Simulation summary

ωB97M-V//ωB97X-D3(BJ) gives the reaction Fe(CO)<sub>3</sub>(PH<sub>3</sub>)(g) + e⁻ → Fe(CO)<sub>3</sub>⁺(g) + PH<sub>3</sub>(g) + 2e⁻ (remark: not checked against measurements; far from the other functionals; a ground state's spin is unsure) a thermochemical threshold energy at 0 K of 7.78 eV.
DFT (r2SCAN) gives a Zn atom (bonded to 4 O; 3.72 Å from the defect) at an O vacancy (charge +2; the missing O was bonded to 4 Zn; nearest metals Zn at 2.2 Å, Zn at 2.6 Å, Zn at 3.0 Å, Ga at 3.1 Å and Zn at 3.2 Å) in a-Ga-Zn-O (cation ratio Ga:Zn = 1:2) (remark: not checked against measurements; a learned potential made the glass; without the cell's charged background, about 0.2 eV higher per unit of positive charge; with the core hole its sign may differ) an initial-state Zn 1s binding-energy shift (relative to its element's mean in the defect-free film) of -0.10 eV and an initial-state Zn 1s binding-energy shift (relative to the same atom without the defect) of -0.02 eV.